We ran r2SCAN with semicore states on the 81 O atoms in amorphous InZnO_x (In/Zn = 1/3) (defect-free, melt-quenched sample 7) (remark: such values missed their lab check; a learned potential made the glass) and found that its absolute oxygen-17 quadrupolar coupling C_Q averaged over all oxygen atoms is 2.55 MHz, its magnitude of the ¹⁷O quadrupole coupling constant C_Q averaged over the 7 atoms with 3 metal nearest neighbors is 3.80 MHz and its magnitude of the ¹⁷O quadrupole coupling constant C_Q averaged over the 72 atoms with 4 metal nearest neighbors is 2.45 MHz.
We ran LAK on r2SCAN geometries on the 102 O atoms in a-In–Ga–Zn–O with cation ratio In:Ga:Zn = 4:1:1 (defect-free, melt-quenched sample 6) (remark: such values missed their lab check; a learned potential made the glass) and found that its absolute oxygen-17 quadrupolar coupling C_Q averaged over all oxygen atoms is 3.07 MHz, its magnitude of the ¹⁷O quadrupole coupling constant C_Q averaged over the 39 atoms with 3 metal nearest neighbors is 4.25 MHz, its magnitude of the ¹⁷O quadrupole coupling constant C_Q averaged over the 60 atoms with 4 metal nearest neighbors is 2.37 MHz and its magnitude of the ¹⁷O quadrupole coupling constant C_Q averaged over the 3 atoms with 5 metal nearest neighbors is 1.82 MHz.
When the 90 O atoms in amorphous GaZnO_x (Ga/Zn = 1/1) (defect-free, melt-quenched sample 8) is calculated with r2SCAN with semicore states (remark: such values missed their lab check; a learned potential made the glass), the absolute oxygen-17 quadrupolar coupling C_Q averaged over all oxygen atoms is 4.21 MHz, the magnitude of the ¹⁷O quadrupole coupling constant C_Q averaged over the 53 atoms with 3 metal nearest neighbors is 4.99 MHz and the magnitude of the ¹⁷O quadrupole coupling constant C_Q averaged over the 35 atoms with 4 metal nearest neighbors is 2.93 MHz.